Computed values

Crystal; Space group; Case; Theory; Remark; Result
VSn2; -; (0001)-oriented slab, about 7 Å thick, with Pb for the outermost Sn; r2SCAN meta-GGA; doubtful; "density of states within about 0.2 eV of the Fermi energy 0.533 states/eV per atom; spin polarisation in the vicinity of the Fermi level -20.34 %"
MgRh4Ge6; I-42m, tetragonal; (001)-oriented surface, 9.0 Å film; optPBE-vdW; -; density of states within about 0.2 eV of the Fermi energy 0.432 states/eV per atom
Sr2PdIn2Sn4; I4/mmm, tetragonal; (101)-oriented surface, 5.7 Å film; DFT (PBEsol); -; density of states within about 0.2 eV of the Fermi energy 0.351 states/eV per atom
MgLa2Co2; Immm, orthorhombic; (010)-oriented surface, 11.4 Å film; HSE06 hybrid DFT; -; density of states within about 0.2 eV of the Fermi energy 0.524 states/eV per atom
La2YRhPd2Sn3; Amm2, orthorhombic; (010)-oriented surface, 6.5 Å film; BEEF-vdW; -; density of states within about 0.2 eV of the Fermi energy 0.850 states/eV per atom
La2AgF8; C2/m; (010) surface, 11.3 Å film; HSE06 hybrid DFT; -; density of states within about 0.2 eV of the Fermi energy 0.407 states/eV per atom
Au4In2Sb; R-3m; (11-20) surface, 3.6 Å film; DFT (PBEsol); -; density of states within about 0.2 eV of the Fermi energy 0.528 states/eV per atom
MnFe2Ni3; Amm2, orthorhombic; (110)-oriented surface, 4.9 Å film; HSE06 hybrid DFT; -; "density of states within about 0.2 eV of the Fermi energy 0.255 states/eV per atom; spin polarisation in the vicinity of the Fermi level -10.80 %; largest on-site spin moment 4.134 μ_B"